Computed values

We ran HSE12 on Cs2 Ni1 Po2(010) surface (space group Immm) (12.6 Å thick film) (remark: doubtful: it includes the strain energy of another functional's geometry) and found that its surface energy γ is 0.3 J/m2.
We ran optB88-vdW on Na1 Ni1 O2(010) surface (space group Pmmn) (11.3 Å thick film) (remark: doubtful: it includes the strain energy of another functional's geometry) and found that its surface energy γ is 0.4 J/m2.
We ran SCAN+rVV10 on Pt1 Ta1(110) surface (space group P4/nmm) (9.4 Å thick film) (remark: doubtful: it includes the strain energy of another functional's geometry) and found that its surface energy γ is 2.4 J/m2.
When Hf6 P1 Si2(10-10) surface (space group P-62m) (6.2 Å thick film) is calculated with DFT (PBEsol), the surface energy γ is 2.4 J/m2.
When Pt2 Te1(0001) surface (space group P6$_{3}$/mmc) (17.4 Å thick film) is calculated with DFT (PBEsol), the surface energy γ is 2.1 J/m2.
When Al1 Sr1(10-10) surface (space group P6$_{3}$/mmc) (7.7 Å thick film) is calculated with HSE06 hybrid DFT (remark: doubtful: it includes the strain energy of another functional's geometry), the surface energy γ is 0.8 J/m2.
When Cl4 Hg1 K2(010) surface (space group C2/m) (4.2 Å thick film) is calculated with HSE06 hybrid DFT, the surface energy γ is 0.1 J/m2.
When the (100) surface of SrNbIr (space group P4/nmm) (6.8 Å film) is calculated with PET-OMat-S (machine-learned potential), the surface energy γ is 1.2 J/m2.
When Ag1 F1(10-10) surface (space group P6$_{3}$/mmc) (7.9 Å thick film) is calculated with r2SCAN meta-GGA, the surface energy γ is 0.4 J/m2.
We ran HSE06 hybrid DFT on Mg1 Ni4 P2(11-20) surface (space group R-3m) (5.6 Å thick film) (remark: doubtful: it includes the strain energy of another functional's geometry) and found that its surface energy γ is 1.4 J/m2.
When Ni6 Ti7(10-11) surface (space group R-3m) (12.3 Å thick film) is calculated with DFT (PBEsol), the surface energy γ is 2.5 J/m2.
We ran BEEF-vdW on Fe2 Ni7(0001) surface (space group P-31m) (12.0 Å thick film) (remark: doubtful: it includes the strain energy of another functional's geometry) and found that its surface energy γ is 1.8 J/m2.